CN adlayer on the N-terminated ε-TaN(10$\bar{1}$1) surface, 1.12 nm² cell by r2SCAN+rVV10//rev-vdW-DF2 (remark: not checked against measurements; the surface itself rearranges; a forced packing, past saturation) → mean formation energy per adsorbate (12.5 per nm², against CH4(g), NH3(g) and H2(g)) 3.09 eV
the gas-phase reaction Ta(OMe)5 + HF → TaF(OMe)4 + MeOH by transition-state theory on PBE0-D3(BJ) (remark: not checked against measurements; the reactants first form a complex; a lower saddle may have been missed; the barrier from the reactants' complex may be much higher) → log10 of the rate per molecule in s⁻¹ under 100 Pa of the co-reactant (200 °C) 5.9, log10 of the rate per molecule in s⁻¹ under 100 Pa of the co-reactant (300 °C) 5.2, log10 of the rate per molecule in s⁻¹ under 100 Pa of the co-reactant (400 °C) 4.8
5-layer stack of WSe2 in AbA CaC AbA CaC AcA stacking, sites lettered from the bottom, anions in capitals by HSE06 on r2SCAN+rVV10 geometries (remark: not checked against measurements) → valence band maximum relative to the vacuum above (at Γ) -5.220 eV, share of the valence band maximum on layer 1 from the bottom 6 %, share of the valence band maximum on layer 2 from the bottom 26 %, share of the valence band maximum on layer 3 from the bottom 41 %, share of the valence band maximum on layer 4 from the bottom 23 %, share of the valence band maximum on layer 5 from the bottom 4 %
AsGaIn≡As• defect near the interface of Al$_{2}$O$_{3}$ on As-ended In$_{0.5}$Ga$_{0.5}$As(001), 1.3 Å into the In0.5Ga0.5As from interface 1, the upper As-terminated (001) face of In0.5Ga0.5As against Al2O3, total charge 0, reaction: As-H + H2O → As-OH + H2 by RPBE (remark: one path at one site in one model; an end point may not be fully relaxed; not checked against measurements) → energy of the initial state relative to the neutral passivated site alone and H2O in the gas 0.41 eV
[Co(H$_{3}$SiO$_{4}$)(OH)(H$_{2}$O)$_{4}$] dissolved in water, octahedral, quartet, ligand bound by 1 O, protonated at O ×3; ligand, in any protonation state: silicate by ωB97M-V/SMD//B3LYP-D4 with 12 explicit outer waters → total intrinsic atomic orbital charge on the outer waters -0.07 e
O atom transfer from adsorbed MoOBr to the Si-terminated (112) surface of tetragonal MoSi$_{2}$, leaving MoBr* by harmonic transition-state theory on optB88-vdW//rev-vdW-DF2 (remark: the same calculation in rev-vdW-DF2 missed its lab check on barriers) → log10 of the forward rate constant in s⁻¹ (200 °C) 2.4, log10 of the forward rate constant in s⁻¹ (300 °C) 4.2, log10 of the forward rate constant in s⁻¹ (400 °C) 5.5, log10 of the backward rate constant in s⁻¹ (300 °C, per site at unit coverages) 3.8
(110)-oriented germanium with hydrogen surface termination outside the reaction site, band of the Si-C stretch of CH3 bonded to Si (mixed with the wag of SiH2 bonded to C and Ge; one mode per cell) at the reacting site after the step SiH3CH3(g) → SiH2CH3* + H* (at two bonded surface atoms (bare Ge and bare Ge)), 1.4 nm² cell by rev-vdW-DF2 (remark: not checked against measurements; the product may have lower forms) → infrared intensity (per cell, field normal to the surface) 23 km/mol
amorphous InGaZnO$_{4}$ with a low mass density of 5.53 g cm⁻³, H atom (of a hydroxyl; nearest O at 0.972 and 2.15 Å; its O has Ga at 1.95 Å (which has 4 O), Zn at 2.19 Å (4 O), In at 2.39 Å (6 O)) at interstitial H (charge -1; as a hydroxyl; nearest metals In at 2.5 Å, Ga at 2.5 Å, Ga at 2.6 Å, Zn at 2.6 Å and In at 3.1 Å) by HSE06 on r2SCAN geometries (remark: such values missed their lab check, which had only other elements; a learned potential made the glass; metals trap two of the electrons, and in HSE06 such forms are almost never as stable as charge +1; includes a lasting rearrangement of the glass) → quadrupole coupling C_Q of ²H 0.279 MHz, field-gradient asymmetry η 0.03
tantalum monocarbide (TaC) (Fm$\bar{3}$m), interstitial titanium diffusion by r2SCAN → Bader charge of Ti (in the lowest state) 1.19 e, magnetic moment of Ti (in the lowest state) 0.0 μB, relaxation volume (in the lowest state) 22.6 Å³, shortest Ti-C distance (in the lowest state) 1.97 Å, shortest Ti-Ta distance (in the lowest state) 2.38 Å
dissociative ionization of gaseous GeF$_{3}$(OH) by electron impact to give GeF$_{3}$ + OH⁺ + 2 e⁻ by r2SCAN-D4//ωB97X-D3(BJ) (remark: not checked against measurements) → thermochemical threshold energy at 0 K 17.21 eV
Ta2B (I4/mcm), r2SCAN structure by r2SCAN (remark: the lattice has imaginary phonons at 295 K in one or more functionals) → ballistic conductance per area (across the (001) plane) 0.805 ×10¹⁵ S/m², ballistic conductance per area (across the (100) plane) 0.479 ×10¹⁵ S/m², ballistic conductance per area (across the (110) plane) 0.461 ×10¹⁵ S/m², ballistic conductance per area (across the (101) plane) 0.729 ×10¹⁵ S/m², ballistic conductance per area (across the (111) plane) 0.669 ×10¹⁵ S/m²
PtCl2(CO)2···CH3OH precursor complex on the gas-phase protolysis pathway to Pt(CH3O)Cl(CO)2 + HCl, singlet state by ωB97M-V//ωB97X-D3(BJ) (remark: not checked against measurements) → enthalpy at 298 K relative to the separated reactants -26.0 kJ/mol
gas-phase addition reaction of MoOF$_{4}$ with H$_{2}$O giving Mo(OH)$_{2}$F$_{4}$ by ωB97X-D3(BJ) → activation entropy at 298 K and 1 bar (from separated reactants, singlet path) -143.3 J/(mol K), zero-point contribution to the activation enthalpy (from separated reactants, singlet path) -0.8 kJ/mol
adsorbed CH$_{3}$CCHC(CH$_{3}$)O on Al/Ir-terminated IrAl(110) by optB88-vdW//rev-vdW-DF2 (remark: the same calculation in rev-vdW-DF2 missed its lab check) → formation energy (against CH4(g), H2O(g) and H2(g)) 3.97 eV
adsorbate-free Al (111) facet, surface Al atom (bonded to 6 Al, and to F of the adsorbate; 0.3 Å above the adsorbate-free surface's top heavy atom; one of 2 alike) beside reacted WF6 (split into F5W (on Al) and F (on Al)), coverage 0.91 per nm² by r2SCAN+rVV10 (remark: other products may be lower) → shortest bond length Al-Al 2.83 Å, longest bond length Al-Al 2.87 Å, bond length Al-F (to the adsorbate) 1.75 Å
bare (110) face of molybdenum, reaction MoO2Cl2 → MoO2Cl* + Cl* at a full inhibitor layer of butanoic acid (bound by nPrCOOH → C4H7O* + O* + ½ H2; 3.9 per nm²), 1.54 nm² cell by r2SCAN+rVV10 (remark: not checked against measurements; a lower path may exist; the inhibitors move aside, over an unknown barrier; the top may be a constrained point on the way into the layer) → transition-state energy (relative to the separated reactants) -0.41 eV
amorphous In-Ga-Zn oxide (In:Ga:Zn = 1:2:1), Ga atom (bonded to 5 O; 3.70 Å from the defect) at an O vacancy holding one H (charge -1; as H on metal; the missing O was bonded to 1 Ga and 3 Zn; nearest metals Zn at 1.7 Å, Zn at 1.8 Å, Zn at 2.3 Å, Ga at 2.8 Å and In at 3.5 Å) by r2SCAN (remark: such values missed their lab check; a learned potential made the glass; metals trap two of the electrons, and in HSE06 such forms are almost never as stable as charge +1; the sign means little, as η is near 1) → quadrupole coupling C_Q of ⁷¹Ga -9.0 MHz, field-gradient asymmetry η 0.93
lone Sb adatom on otherwise adsorbate-free α-Al$_{2}$O$_{3}$(0001), unreacted with the surface by r2SCAN+rVV10 (remark: this method missed its lab check) → binding energy against the free atom (positive if bound) 1.10 eV
bare (110) face of tungsten, pentakis(dimethylamido)tantalum adsorbed on a full inhibitor layer of acetic acid (bound by AcOH → C2H3O2* + ½ H2; 7.4 per nm²), less one molecule per cell,, 1.48 nm² cell by rev-vdW-DF2//r2SCAN+rVV10 (remark: not checked against measurements) → molecular adsorption energy (negative if bound) -0.51 eV
HCOO adsorbed on Co(0001), 0.85 nm² cell by r2SCAN+rVV10//rev-vdW-DF2 (remark: not checked against measurements) → mean formation energy per adsorbate (8.2 per nm², against H2O(g), CH4(g) and H2(g)) 1.23 eV, mean formation energy per adsorbate (9.4 per nm², against H2O(g), CH4(g) and H2(g)) 1.44 eV, mean formation energy per adsorbate (10.6 per nm², against H2O(g), CH4(g) and H2(g)) 1.67 eV
unsupported (011) nanosheet comprising 12 cationic layers of orthorhombic Pca21-HfO$_{2}$, polar axis c, with 1 × (OH⁻ added on the positive face and H⁺ added on the negative face) per 37 Å² cell by one-shot HSE06 on r2SCAN+rVV10 orbitals and geometries (remark: not checked against measurements; sensitive to the arrangement of H; the k-mesh can miss a band edge) → electron affinity (from the bulk band edge, polarization's positive face) 2.06 eV, electron affinity (from the bulk band edge, polarization's negative face) 0.57 eV
SiOCH, modeled as methylated amorphous SiO$_{2}$ with 2.8 Si-CH$_{3}$ and 1.4 OH per nm², 1,3-diisopropylimidazol-2-ylidene adsorbed, 1.45 nm² cell by r2SCAN+rVV10 (remark: one patch of a glass that a learned potential made; the slab may have a lower form) → shortest distance from the molecule's C to the surface's Si 1.98 Å, net Bader charge of the adsorbed molecule 0.09 e
the product complex of the gas-phase reaction Mo(N(CH3)2)4 + SiH3NHSiH3 → Mo(N(SiH3)2)(N(CH3)2)3 + HN(CH3)2, singlet; second reactant: a molecular model of an imide bridge; surface modeled: silicon nitride by r2SCAN-D4//ωB97X-D3(BJ) (remark: not checked against measurements) → enthalpy at 298 K relative to the separated reactants -21.5 kJ/mol
aqueous conversion of [WO3(H2SiO4)]²⁻ (distorted trigonal bipyramidal, singlet, ligand bound by 2 O, protonated at O ×2) to [WO3(H3SiO4)(OH)]²⁻ (trigonal bipyramidal, singlet, ligand bound by 1 O, protonated at O ×3), balanced by liquid water; ligand, in any protonation state: silicate by ωB97M-V/SMD//B3LYP-D4 with no outer waters (remark: not checked against measurements) → standard Gibbs energy change at 25 °C 3.5 kJ/mol
ferroelectric lithium tantalate (R3c), silicon at the tantalum position (Si$_{\mathrm{Ta}}$) by DD-RSH-CAM (remark: this method missed its lab check) → highest stable charge 3 e, lowest stable charge -1 e
Si-terminated CaF2-type NiSi$_{2}$(111) with a single Ru atom adsorbed per surface supercell, cut with its top layer 0.78 Å above the next (Ni) layer, 151 Å² surface cell by LAK + Boltzmann transport (remark: the same calculation in r2SCAN missed its lab check on pure metals) → diffuseness 1 - p of electron scattering (share of drift momentum lost, 0 if specular) 0.577, added resistivity times thickness per surface of a thick film 18.07 μΩ cm nm, diffuse-scattering cross-section per defect 10.0 Å², rise in resistivity times thickness over the clean surface's, scaled to one defect per nm² 3.14 μΩ cm nm
a free-standing (100) film of 6 cation layers cut from monoclinic (P21/c) ZrO2, with 2 H2O taken up on each face per 28 Å² cell by r2SCAN+rVV10 (remark: not checked against measurements) → energy relative to the bulk monoclinic (P21/c) phase and free H2O at 0 K -27.0 meV per cation
NH* on Si-terminated TiSi$_{2}$(021) (C49 phase, cell with a < c < b) by rev-vdW-DF2 → shortest bond from adsorbate N to surface Si 1.76 Å, shortest bond from adsorbate N to surface Ti 2.15 Å, N-H bond length within the adsorbate 1.02 Å
MnP-type NiSi (Pnma), r2SCAN structure, axes b < a < c by LAK + Boltzmann transport with a constant mean free path (remark: the same calculation in r2SCAN missed its lab check) → ordinary weak-field Hall coefficient at 295 K (negative if electron-like) (field along a) 0.820 ×10⁻¹⁰ m³/C, ordinary weak-field Hall coefficient at 295 K (negative if electron-like) (field along b) -3.86 ×10⁻¹⁰ m³/C, ordinary weak-field Hall coefficient at 295 K (negative if electron-like) (field along c) 0.396 ×10⁻¹⁰ m³/C, ordinary weak-field Hall coefficient at 295 K (negative if electron-like) (averaged over directions) -0.880 ×10⁻¹⁰ m³/C
gas-phase reaction BMe2(acac) → BMe2 + acac, acac: acetylacetonato by r2SCAN-D4//PBE0-D3(BJ) (remark: not checked against measurements) → bond dissociation enthalpy at 298 K 524.7 kJ/mol
gaseous PCl2(NCO), name: dichloro(isocyanato)phosphine by ωB97X-D3(BJ) → P-Cl distance (center to ligand) 2.041 Å, P-N distance 1.687 Å, Cl-P-Cl angle 100 degrees, Cl-P-N angle 99 degrees
shorted FeCAP made of (001)-oriented Pca21 Hf$_{0.5}$Zr$_{0.5}$O$_{2}$ and W(110) electrodes, 8 cation planes thick, ordered alloy, bcc W strained to fit the film, abrupt single-domain model, polarization counted from cubic fluorite, with 1/2 O added and 1/2 H added for each outermost cation at its top interface, polarized away from the top interface by PBEsol on r2SCAN+rVV10 geometries (remark: not checked against measurements; includes any change in the interface's reconstruction) → energy change from the stoichiometric interface (relative to O2 and H2 at 0 K, uncorrected) -4.36 eV per OH added